Computed values

Cu2CoGeS4 (I-42m), Zn substituting for Cu, 1 in 8 | r²SCAN (remark: not the ground state) | net spin magnetization integrated over the cell: 11 μ_B | largest single-site spin moment (m_max): 2.211 μ_B
SrPb2Te3 (P-3m1), (11-20) surface plane, 6.9 Å slab | HSE06 | surface energy: 0.5 J/m2
Sc8C5 (C2/m) | r²SCAN | DOS within ~0.4 eV of E_F: 0.505 states/eV per atom
Ti2O3, (11-20) film, thickness ≈ 8 Å, S substituted for the outermost O | HSE06 | DOS within ~0.2 eV of E_F: 0.210 states/eV per atom
Mg2ZnSi (Amm2), (010) surface plane, 5.8 Å slab | BLYP | theoretical energy gap: 0.0 eV
Ta2Mo4BC3 (Amm2) | r²SCAN | atomic volume: 12 Å3/atom
Pt4Ni2GeSi2 (Pm), As substituting for Si (site 2 of 2), 1 in 8 | r2SCAN+rVV10 | substitution energy: 1.6 eV
Ca2MnI6 (P-31m), sheet, 1-layer-thick film | HSE06 | ionization energy: 7.0 eV
Zr4MoIn3 (P4/mmm), Ta_Zr center (13-fold site), sublattice concentration 1/16 | PET-MAD-S 1.6 (machine-learned potential) | substitution energy: 0.3 eV
Au4Si (C2221), (110) surface plane, 14.0 Å slab | r2SCAN+SOC (remark: doubtful: it includes the strain energy of another functional's geometry) | surface energy: 0.9 J/m2
Ir3Ni (P4/mmm) | r²SCAN | DOS within ~0.4 eV of E_F: 1.040 states/eV per atom
Zr5Ti4Ir4 (I4/m), (110) surface plane, 22.4 Å slab | HSE12 | DOS within ~0.2 eV of E_F: 0.403 states/eV per atom
AuCu7Sn8 (P-3m1) | AM05 | DOS within ~0.4 eV of E_F: 0.338 states/eV per atom
Ce2U2B3C5 (Pmm2) | optB86b-vdW (remark: doubtful: it includes the strain energy of another functional's geometry) | heat of formation: -0.4 eV per atom
Ca3YAu4 (Im-3m), neutral Ca vacancy, 32-atom cell, from the pure elements | r2SCAN+rVV10 | formation enthalpy: 2.4 eV
ordered Si0.5Ge0.25Sn0.25 (Fmm2) | r²SCAN | heat of formation: 0.2 eV per atom
Hf2Ti3Ge4 (P21/c), (010) surface plane, 3.4 Å slab | r2SCAN+SOC (remark: doubtful: it includes the strain energy of another functional's geometry) | surface energy: 2.2 J/m2
Fr3As (P63/mmc), (0001) surface plane, 22.7 Å slab | PET-MAD-S 1.6 (machine-learned potential) | surface energy: 0.2 J/m2
Zr3Au2In (P4/mmm), neutral Zr vacancy (next to 8 Au and 4 Zr), 24-atom cell, from the pure elements | PET-OMat-S (machine-learned potential) | formation enthalpy: 1.8 eV
MgMnBi2S4Br2 (C2/m), (100) surface plane, 12.5 Å slab | PBEsol+DMFT (remark: not the ground state) | largest paramagnetic-state d-shell local moment at long times: 4.814 μ_B | max. d-shell μ_inst: 4.833 μ_B
ordered Al2Te1.5S1.5 (Cm) | OFR2 (remark: doubtful) | m_h* (harmonic average over directions): 1.455 m0
Co2Ga2Ge (P-3m1), (10-10) surface plane, 10.2 Å slab | HISS+SOC (remark: doubtful: the cells may be in different spin or electronic states, so their differences needn't come from the stated change) | DOS within ~0.2 eV of E_F: 0.281 states/eV per atom
Ca5PdAg4 (P4/mmm), (110) surface, 10.2 Å film | PBEsol | work function φ: 2.8 eV
NbCo6Al5 (Cmmm), (010) surface plane, 18.3 Å slab | SevenNet-l3i5 (machine-learned potential) | surface energy: 1.8 J/m2